Simulation summary

Task: estimate the r2SCAN+rVV10 result for CuAuO(SeO3) [No. 2].
Answer: maximum magnetic moment on an individual atom 0.60 μB, magnetization 0.00 T and lowest energy among non-FM spin configurations, referenced to FM -43.2 meV per magnetic atom

Q: What does a learned potential, on a structure that the potential relaxed and DFT didn't give for ordered HfNbTe0.5S0.5 [No. 99]?
A: The volume after relaxation with a machine-learning interatomic potential instead of DFT is 20.02 Å³/atom, the energy of formation ΔEf from a machine-learned interatomic potential at the geometry optimized with that potential rather than DFT is -0.814 eV per atom and the machine-learned force field energy above the hull of competing phases (MLFF-optimised geometry, not optimised by DFT) is 64 meV atom⁻¹.

Task: estimate the DFT (PBEsol) result for LiCr2N3 [No. 44].
Answer: K0 126 GPa

Q: What does r2SCAN+rVV10 give for Zr2Te3F2 [No. 2]?
A: The volume is 25.5 Å³/atom.

Q: What does r2SCAN+U give for spinel MnCr2O4?
A: The modulus of rigidity is 71 GPa and the tensile modulus is 188 GPa.

Q: What does r2SCAN+rVV10 give for Zn3NiTe5 [No. 1]?
A: The formation energy from the elements is -0.39 eV per atom.

Q: What does r2SCAN meta-GGA give for GaTiN2 [No. 62] (remark: the magnetic order is undecided)?
A: The net magnetic moment μ is 0.00 μB/atom.

Q: What does r2SCAN meta-GGA give for Sr2InAlO5 [No. 2]?
A: The net magnetic moment μ is 0.00 μB/atom.

Task: estimate the r2SCAN+rVV10 result for YAu4P2F [No. 12].
Answer: formation energy from the elements -0.92 eV per atom

Task: estimate the r2SCAN meta-GGA result for ErHfZnSi2 [Pmm2].
Answer: volume 18.0 Å³/atom

Task: estimate the r2SCAN meta-GGA result for NiTi6N7(3-2-12) [No. 148].
Answer: specific surface energy 1.94 J/m2

Q: What does r2SCAN meta-GGA give for IrB(21-30) [No. 187]?
A: The specific surface energy is 2.17 J/m2.